Within r²SCAN, a free-standing 1.07 nm diameter [110] nanowire of AuAl2 (space group Fm-3m) (21 atoms per repeat, as Al14Au7) (remark: partly reconstructed from the ideal cut) is found to have an average relaxation-induced bond strain with respect to the ideal as-cut geometry of -1.9 % and a maximum internuclear distance across the wire of 8.9 Å.
Within r²SCAN, an isolated [2-1-10] nanowire with a diameter of 0.74 nm, made of Cu2Al3 (space group P-3m1) (12 atoms/cell, cell formula Al7Cu5) (remark: partly reconstructed from the ideal cut) is found to have an average relaxation-induced bond strain with respect to the ideal as-cut geometry of 0.9 % and a maximum internuclear distance across the wire of 6.5 Å.
Within r²SCAN, an isolated [100] nanowire with a diameter of 0.63 nm, made of Os2Al3 (space group I4/mmm) (7 atoms/cell, cell formula Al4Os3) (remark: magnetic here, unlike the bulk, perhaps spuriously) is found to have an average relaxation-induced bond strain with respect to the ideal as-cut geometry of -2.4 % and a maximum internuclear distance across the wire of 4.6 Å.
An isolated [110] nanowire with a diameter of 1.33 nm, made of Al3Ti (titanium trialuminide) (space group I4/mmm) (tI8 D0₂₂ lattice, 48 atoms per period along the axis, as Al36Ti12) was studied in r²SCAN (remark: magnetic here, unlike the bulk, perhaps spuriously), where its average relaxation-induced bond strain with respect to the ideal as-cut geometry equals -0.9 % and its maximum internuclear distance across the wire equals 12.3 Å.
An isolated [2-1-10] nanowire with a diameter of 0.74 nm, made of Re (rhenium) (space group P6_3/mmc) (8 atoms/cell) was studied in r²SCAN (remark: partly reconstructed from the ideal cut), where its average relaxation-induced bond strain with respect to the ideal as-cut geometry equals -1.1 % and its maximum internuclear distance across the wire equals 5.9 Å.